Computed values

r2SCAN shifted to the HSE06 gap run on NaTaS2 [P63/mmc] finished: direct absorption coefficient at 589 nm = 14 per μm
r2SCAN+U shifted to the HSE06 gap run on CoAgF4 [#2] finished: direct absorption coefficient at 589 nm = 10 per μm, theoretical maximum power conversion efficiency of a 0.5 μm thick solar cell from direct absorption = 22.2 %
r2SCAN+rVV10 shifted to the HSE06 gap run on Rb3Np3VS8 [R-3m] finished: direct absorption coefficient at 589 nm = 10 per μm
r2SCAN+rVV10 shifted to the HSE06 gap run on HfBaSe3 [#15] finished: direct absorption coefficient at 589 nm = 7.6 per μm, theoretical maximum power conversion efficiency of a 0.5 μm thick solar cell from direct absorption = 16.1 %
r2SCAN+rVV10 shifted to the HSE06 gap run on Sc2BrCl3 [C2/m] finished: direct absorption coefficient at 589 nm = 15 per μm
r2SCAN+rVV10 shifted to the HSE06 gap run on Fr2Te5 [C2/m] finished: direct absorption coefficient at 589 nm = 24 per μm
r2SCAN shifted to the HSE06 gap run on IrPaCsO6 [#74] finished: direct absorption coefficient at 589 nm = 35 per μm
r2SCAN+rVV10 shifted to the HSE06 gap run on Cs2NiCrSe4 [C2/c] finished: direct absorption coefficient at 589 nm = 12 per μm
r2SCAN shifted to the HSE06 gap run on Ag5Rh2F12 [C2/m] finished: direct absorption coefficient at 589 nm = 16 per μm
r2SCAN+rVV10 shifted to the HSE06 gap run on ordered CuI0.5Cl1.5 [#6] finished: direct absorption coefficient at 589 nm = 47 per μm
r2SCAN+rVV10 shifted to the HSE06 gap run on RhFr2O3 [#63] finished: direct absorption coefficient at 589 nm = 13 per μm
r2SCAN+rVV10 shifted to the HSE06 gap run on SnSiTe3 [#12] finished: direct absorption coefficient at 589 nm = 22 per μm
r2SCAN+U shifted to the HSE06 gap run on MoZr2CeO8 [#65] finished: direct absorption coefficient at 589 nm = 25 per μm
r2SCAN+U shifted to the HSE06 gap run on Li3V2O4F2 [P21/m] finished: direct absorption coefficient at 589 nm = 7.4 per μm
r2SCAN+rVV10 shifted to the HSE06 gap run on GeTe [Cmcm] finished: direct absorption coefficient at 589 nm = 110 per μm
r2SCAN shifted to the HSE06 gap run on RbO6 [#15] finished: direct absorption coefficient at 589 nm = 6.3 per μm
r2SCAN shifted to the HSE06 gap run on ULi2S4 [#74] finished: direct absorption coefficient at 589 nm = 15 per μm
r2SCAN shifted to the HSE06 gap run on AgCa2SbO6 [#11] finished: direct absorption coefficient at 589 nm = 12 per μm
r2SCAN shifted to the HSE06 gap run on SnAg2F7 [#15] finished: direct absorption coefficient at 589 nm = 8.5 per μm
r2SCAN shifted to the HSE06 gap run on RaIr2O6 [P-31m] finished: direct absorption coefficient at 589 nm = 49 per μm
r2SCAN+rVV10 shifted to the HSE06 gap run on Cs2As3 [#69] finished: direct absorption coefficient at 589 nm = 26 per μm
r2SCAN+U shifted to the HSE06 gap run on MoSrSiO5 [#15] finished: direct absorption coefficient at 589 nm = 11 per μm
r2SCAN shifted to the HSE06 gap run on Ru3Ca2O8 [#12] finished: direct absorption coefficient at 589 nm = 18 per μm
r2SCAN shifted to the HSE06 gap run on RhLi8O6 [#148] finished: direct absorption coefficient at 589 nm = 19 per μm